Calculated properties

When a free-standing ZrO2 slab (parent phase: tetragonal P42/nmc, orientation: (101), cation layers: 6) (indexed on a 3.6 × 3.6 × 5.2 Å cell, with 2 H2O taken up on each face, doped with 1 Al for Zr and 1 interstitial H per 45 Å² cell, dopants in the outermost cation layer) is calculated with one-shot HSE06 on r2SCAN+rVV10 orbitals and geometries (remark: the same calculation in r2SCAN+rVV10 missed its lab check; the doped film is only metastable with the dopants in the middle), the ΔE_seg vs. mid-slab site (< 0 if segregation is favored) is -1.485 eV per Al.
When an Y vacancy defect (VY) in cubic Y2O3 [Ia-3] (on Y bonded to 6 O at 2.28 Å on average, magnetization 0 μB per cell at charge -1 and 1 μB per cell at charge -2, not the lowest-energy form at charge -2) is calculated with r2SCAN meta-GGA (remark: one charge is never the lowest (negative U); one vibration describes it poorly; such values missed their lab check), the 1D effective phonon energy ħΩ, charge -1, -1/-2 CCD is 104 meV and the 1D effective phonon energy ħΩ, charge -2, -1/-2 CCD is 37 meV.
When Si-site Cr impurity at the basal 90° Shockley partial dislocation with C core in SiC [P63mc] (4H polytype, Burgers vector 1/3⟨1-100⟩, line along ⟨11-20⟩, glide plane (0001), core structure: glide set, with the single-period reconstruction, one defect per 12.3 Å of line) is calculated with r2SCAN meta-GGA, the nearest-neighbor distance of Cr at the dislocation core, charge state 0 is 1.86 angstrom, the Löwdin atomic charge of Cr at the dislocation core (defect charge state 0) is 1.08 e, the local magnetic moment of Cr at the dislocation core, charge state 0 (Hirshfeld partitioning) is 2.00 μB, the distance of the lowest-energy site from the dislocation core centre, charge state 0 is 1.5 angstrom and the Voronoi excess volume, before segregation, of its most favourable core site at charge 0 is 2.7 %.
We ran PBEsol ΔSCF on r2SCAN+rVV10 geometries on a surface Hf atom (bonded to 3 O and 3 F, and to O of the adsorbate; 2.7 Å below the adsorbate-free surface's top heavy atom) beside intact adsorbed EtOH on amorphous HfO2 with 6.7 F atoms/nm² (at a coverage of 0.84/nm²) (remark: its lab check passed, but had no case like this; one small patch, and a learned potential made the glass; the surface is metastable, as it has a lower form; a bond of the surface opens; less sure for a transition metal in a compound) and found that its ΔBE(Hf 4f7/2) vs. the substrate peak is 0.63 eV.
When a Cl atom (bonded to W) of intact adsorbed WCl5 on bare NiSi(010), in the setting Pnma, whose b is the shortest axis (coverage 0.89 per nm²) is calculated with PBEsol ΔSCF on r2SCAN+rVV10 geometries (remark: not checked against measurements; the thin slab distorts; the surface is metastable, as it has a lower form; at best metastable, as a reacted form is lower; a charge-transfer final state, so the main line may lie higher), the Cl 2p3/2 binding energy shift relative to Cl bonded to H in gas-phase HCl (work function of the adsorbate-free surface added) is -4.80 eV.
We ran ωB97M-V/SMD//B3LYP-D4 on the second reaction intermediate for cleavage of the Si–N bond in SiF3-NHSi(NH2)3 (silicon nitride cluster model) by OH⁻ in aqueous solution (3 further explicit waters, etchant at 1 mol/L, associative path; at this point: adduct) and found that its Si-N Wiberg bond order (bond to the leaving group) is 0.42, its intrinsic atomic orbital (IAO) charge on the Si center is 1.99 e, its q_IAO(leaving N) is -0.96 e and its bond order (Wiberg) of the new Si–O linkage is 0.82.
When Zn_Ga at the 180° domain wall parallel to (21-30) in hexagonal wurtzite GaN (kinked IDB*, kink spacing 2½ cells, migrating by kink motion, charge state -1, one defect per 87 Å² of wall) is calculated with r2SCAN+rVV10 (remark: not checked against measurements; uncorrected for its images' field, which can attract the wall), the ΔE‡ of the domain-wall step through the defect, easier direction is 1.068 eV, the barrier to the wall stepping through the defect in the less favorable direction is 1.070 eV, the highest overall energy barrier for domain-wall motion past the defect in the easier direction is 1.246 eV and the overall energy barrier for the domain wall to pass the defect, harder direction is 1.292 eV.
We ran CCSD(T)//ωB97X-D3(BJ) on the gas-phase dissociation SnCl2(SMe2) → SnCl2 + Me2S (remark: not checked against measurements) and found that its dissociation energy at 0 K is 0.83 eV.
We ran optB88-vdW//rev-vdW-DF2 on C2H6* dissociation to 2 CH3* on the Si termination of Mo5Si3(110) (remark: the same calculation in rev-vdW-DF2 missed its lab check) and found that its activation energy from the adsorbed reactant is 2.58 eV and its transition-state energy relative to the gas-phase reactant is 2.27 eV.
We ran RPBE on r2SCAN+rVV10 geometries on a shorted capacitor of tetragonal (P4mm) PbTiO3 (001) between Al(001) electrodes (16 cation planes thick, ending in TiO2 below and PbO above, fcc Al strained to fit the film, abrupt single-domain model, polarized toward the top interface) (remark: the same calculation in HSE06 missed its lab check; carriers spilled into the film in r2SCAN+rVV10, so barriers and fields reflect a pinned band edge, not the interface) and found that its electron Schottky barrier height with polarization pointing away from the interface is -0.17 eV, its electron injection barrier at the electrode to which the polarization points is 0.26 eV, its depth of the valence-band maximum below the electrode Fermi level (P away from the interface) is 1.97 eV and its hole Schottky barrier height with polarization pointing toward the interface is 1.54 eV.
When Mg on Ti's site next to interstitial H in rutile TiO2 [P42/mnm] (charge -1, C1 symmetry) is calculated with r2SCAN meta-GGA (remark: the perfect host has unstable modes in r2SCAN), the length of the defect's H-O bond is 0.975 angstrom, the H···O distance from the defect H atom to the nearest acceptor it points toward is 2.092 angstrom and the total magnetic moment (spin contribution) is 0 μB.
We ran rev-vdW-DF2//r2SCAN+rVV10 on the etch step (*O)3Si(NH2) + HF(g) + H2O(g) → (*O)2SiF(NH2) + *OH + H2O(g) (HF breaking the Si-O back bond, with H2O as the proton's relay) on α-cristobalite SiO2(101) with 4.9 NH2 per nm² (1.63 nm² cell) (remark: r2SCAN+rVV10 missed its lab check on barriers; a better way to the gas may need less; a lower path may exist; the surface is metastable, as it has a lower form) and found that its maximum energy increase from any state to any later state along the reaction path, counting desorption is 1.86 eV.
We ran r2SCAN+rVV10 on a F interstitial (F_i) in Al2SbAs [P-4m2] (atomically ordered alloy) and found that its net atomic charge of F from Bader analysis, defect charge state +1 is -0.91 e, its net atomic charge of F from Bader analysis, defect charge state 0 is -1.01 e and its net atomic charge of F from Bader analysis, defect charge state -1 is -0.99 e.
When antipolar orthorhombic Hf0.5Zr0.5O2 (space group Pbca) in which yttrium substitutes for 12.5% of the cations and fluorine for 6.25% of the anions (σ = 0, single SQS configuration, Hf14Zr14Y4O60F4) is calculated with HSE06 on r2SCAN+rVV10 geometries (remark: not checked against measurements), the highest occupied state relative to that of the ferroelectric Pca2_1 phase (anion alignment) is -0.11 eV and the conduction-band offset relative to the polar Pca21 phase (anion-aligned) is -0.16 eV.
We ran LAK on r2SCAN geometries on a Ga atom (bonded to 4 O; 3.76 Å from the defect) at an O vacancy with one H 3.0 Å away (charge +1; as H on metal; the missing O was bonded to 2 In and 2 Ga; the metals nearest to the vacant site are In at 2.2 Å, Ga at 2.4 Å, Ga at 2.4 Å, In at 2.8 Å and Ga at 3.4 Å) in amorphous indium gallium oxide with an atomic In:Ga ratio of 1:1 (remark: such values missed their lab check; a learned potential made the glass; the sign means little, as η is near 1) and found that its ⁷¹Ga NMR quadrupolar coupling parameter C_Q is 26.6 MHz.
We ran a mean-field microkinetic model on r2SCAN+rVV10//rev-vdW-DF2 (worse than guessing on published processes) on the NiCl2/H2 thermal ALD process for Ni on Ni(111) (doses: 10 Pa for 2 s then 100 Pa for 10 s, with 5 s purges) (remark: this model missed its lab check; growth may be false or begin too cold, as the functionals may put it too far downhill; no growth of Ni, with solid NiCl2 favoured) and found that its net number of Ni atoms deposited per unit area per cycle at 100 °C is 0.00 atoms/nm².
When a Mg-for-Al substitution adjacent to a N vacancy defect (MgAl–VN) in wurtzite AlN (charge +1, spin 1/2, about Cs symmetry, nucleus: N with 4 Al at 1.84 to 1.92 Å, 1.84 Å from the atom with the most spin, mean of 2 alike) is calculated with PBEsol on HSE06 geometries, the a_iso(¹⁴N) is 4.07 MHz, the ¹⁴N dipolar HFCC A_dip (A∥ = A_iso + 2A_dip) is 1.22 MHz, the e²Qq/h (¹⁴N) is 0.33 MHz and the site spin magnetisation (Voronoi-cell integration) is 0.025 electrons.
When Si-doped AlSb (F-43m, 5.4×10²⁰ cm⁻³, 3.12% of Sb sites substituted) (non-SOC calculation, ordered array of charge-neutral dopants, undoped r2SCAN+rVV10 cell parameters) is calculated with r2SCAN meta-GGA (remark: the same calculation in HSE06 missed its lab check), the calculated bandgap shift upon doping, measured between the host-like band edges is -0.026 eV.
We ran r2SCAN+rVV10 on (Mg, Hf)-codoped wurtzite AlN (25% and 25% of cation sites, respectively) with consecutive basal planes filled in turn by the dopants (Al24Mg12Hf12N48 supercell, zero stress) and found that its effective coordination number around Mg is 3.9, its average bond length of Mg is 2.041 angstrom, its effective coordination number around Hf is 3.9, its average bond length of Hf is 2.019 angstrom, its effective coordination number around Al is 3.9 and its average bond length of Al is 1.933 angstrom.
When a Ga atom (neighbours O at 1.95, 1.96, 1.99 and 2.02 Å; nearest metal Ga at 2.99 Å; 1.83 Å from the defect) with the most spin in its sphere at an O vacancy holding one H (charge 0; as H on metal; the missing O was bonded to 3 Ga; nearest metals Ga at 1.8 Å, Ga at 2.1 Å, Ga at 2.1 Å, In at 3.2 Å and Ga at 3.4 Å) in amorphous indium gallium oxide with an atomic In:Ga ratio of 1:5 is calculated with LAK on r2SCAN geometries (remark: a learned potential made the glass; it may ionize in a larger cell; this form is never the stable one in HSE06), the s-channel spin population in the atom's projector augmented-wave sphere is 0.095 electrons, the p-electron spin moment of the atom within its PAW sphere is 0.068 electrons and the d contribution to the atomic spin moment inside the PAW sphere is 0.013 electrons.
When HCO adsorbed on the Rh (100) facet is calculated with r2SCAN+rVV10//rev-vdW-DF2 (remark: the same calculation in rev-vdW-DF2 missed its lab check), the formation energy relative to CH4(g), H2O(g) and H2(g) is 0.76 eV.
We ran DD-r2SCAN on a C-for-O substitution (CO) in α-Al2O3 (N↑ − N↓ equivalent to 1 μB at q = +3 and 0 μB at q = +2) (remark: it has rearranged away from the named sites) and found that its configuration coordinate displacement ΔQ for the +3/+2 transition is 1.59 amu^½ Å and its maximum ionic displacement between the +3 and +2 charge states is 0.21 angstrom.
We ran B2GP-PLYP-D3(BJ)//ωB97X-D3(BJ) on the gas-phase dissociative electron attachment e⁻ + WOCl4(thf) → WOCl3(thf)⁻ + Cl (thf: tetrahydrofuran) (remark: not checked against measurements; a ground state's spin is unsure) and found that its minimum energy thermochemically required for the reaction at 0 K is 1.30 eV.
We ran r2SCAN-D4/SMD//B3LYP-D4 with no outer waters on the reaction [Ge(OH)5]⁻ + C6H6O ⇌ [Ge(C6H5O)(OH)4]⁻ + H2O in aqueous solution (ligand, in any protonation state: phenolate) (remark: not checked against measurements, and ωB97M-V/SMD's mean absolute error on binding constants is 9.3 log units) and found that its log K value for the reaction at 25 °C is 0.2.
We ran r2SCAN meta-GGA on an O atom (bonded to 2 In and 1 Zn; to 2 In and 2 Zn without the defect; 3.57 Å from the defect) at an O vacancy with one H 2.6 Å away (charge -1; as H on metal; the missing O was bonded to 2 In and 2 Zn; the metals nearest to the vacant site are Zn at 1.6 Å, In at 1.9 Å, In at 2.1 Å, Zn at 2.5 Å and Zn at 3.5 Å) in amorphous mixed oxide of indium, gallium and zinc in the atomic proportions 2:1:1 (remark: not checked against measurements; a learned potential made the glass; metals trap two of the electrons, and in HSE06 such forms are almost never as stable as charge +1; without the cell's charged background, about 0.2 eV higher per unit of positive charge; with the core hole its sign may differ) and found that its O 1s BE shift (initial state only) vs. mean O BE of the defect-free film is -0.49 eV and its O 1s BE shift (initial state only, same atom, defective minus pristine) is -0.39 eV.
When an In atom (bonded to 5 O; 3.56 Å from the defect) at an O vacancy (charge +2; the missing O was bonded to 4 In; nearest metals In at 2.3 Å, In at 2.4 Å, In at 2.6 Å, In at 2.7 Å and Ga at 3.3 Å) in amorphous mixed oxide of indium, gallium and zinc in the atomic proportions 3:2:1 is calculated with LAK on r2SCAN geometries (remark: such values missed their lab check, which had only other elements; a learned potential made the glass; the structure isn't a minimum in HSE06), the ¹¹⁵In nuclear quadrupole coupling constant (C_Q) is -196 MHz.
We ran r2SCAN+rVV10 on an unsupported 6-cation-layer (100) slab cleaved from ferroelectric o-ZrO2 (Pca21) (polar axis [001], bare (1×2) slab, 2 Gd on Zr sites and 1 oxygen vacancy per 51 Å², dopants in the 2nd cation layer) (remark: not checked against measurements; the doped film is only metastable) and found that its average bond-vector change from doping in cation layer 1, counting from the doped side is 0.42 angstrom, its average bond-vector change from doping in cation layer 2, counting from the doped side is 0.35 angstrom, its average bond-vector change from doping in cation layer 3, counting from the doped side is 0.13 angstrom, its average bond-vector change from doping in cation layer 4, counting from the doped side is 0.04 angstrom, its average bond-vector change from doping in cation layer 5, counting from the doped side is 0.02 angstrom and its average bond-vector change from doping in cation layer 6, counting from the doped side is 0.01 angstrom.
When a perovskite SrTiO3/CaTiO3 (110) superlattice (3 and 1 cation planes in turn, stress-free, space group Pnc2, pseudocubic axes a ≤ b, single domain at 0 K and fixed strain) is calculated with DFT-LDA (remark: the same calculation in r2SCAN+rVV10 missed its lab check; the cell is polar, so this may be a frozen ferroelectric's response; omits the quantum motion that keeps real SrTiO3 non-polar), the average static dielectric constant is 201, the static permittivity ε⊥ perpendicular to the layers is 272, the a-axis static dielectric constant is 249, the εb(0) is 249 and the static relative permittivity along the c axis is 105.
We ran r2SCAN+rVV10 on Ca/Zr co-doped BaTiO3 perovskite (4 Ca replacing Ba and 4 Zr replacing Ti per 8 f.u.) (one special quasirandom structure, stress-free, space group P1) (remark: not checked against measurements) and found that its O contribution to the valence band maximum is 0.97, its CBM Ti fraction is 0.82, its CBM Zr fraction is 0.09 and its CBM O fraction is 0.07.
When a Li-for-Ga substitution adjacent to an O-for-N substitution (LiGa–ON) in α-GaN (charge 0, spin 1/2, about Cs symmetry, nucleus: Ga with 4 N at 1.93 to 1.95 Å, 1.94 Å from the atom with the most spin) is calculated with r2SCAN on HSE06 geometries (remark: the isotropic part lacks core polarization; in a test radical the isotropic part was over 25% off the all-electron value), the ⁶⁹Ga isotropic hyperfine coupling is -97.8 MHz and the anisotropic part (A∥ − a_iso)/2 of the ⁶⁹Ga hyperfine interaction is -0.98 MHz.
We ran r2SCAN+rVV10 on r2SCAN geometries on the recoil ejection of ZnCl from the surface of amorphous InGaZnO4 after 0.9 per nm² O-to-2 Cl replacements on the bare surface (outward normal kick, whole ZnCl moiety with shared ligands, anchored by 2 Zn-O, 1 Zn-Cl and 1 Cl-Zn bonds, Zn 1.37 Å below the highest atom, 1.16 nm² cell, 0 K) (remark: not checked against measurements; a learned potential made the glass) and found that its frozen-fragment dissociation energy for loss of neutral ZnCl is 6.96 eV.
We ran HSE06 ΔSCF on r2SCAN+rVV10 geometries on a surface O atom (bonded to 3 Cu, and to Ga of the adsorbate; 0.3 Å below the adsorbate-free surface's top heavy atom) beside reacted GaMe3 (split into C2H6Ga (on O) and CH3O (with O from the slab, with no bond to the surface)) on bare Cu2O(111) (coverage 0.81 per nm²) (remark: its lab check passed, but had no case like this; another termination may be more stable; the surface is metastable, as it has a lower form; includes a rearrangement of the slab; other products may be lower) and found that its BE(O 1s) relative to E_vac of the surface prior to adsorption (single-line experimental calibration) is 535.67 eV and its ΔBE(O 1s) vs. the substrate peak is 0.00 eV.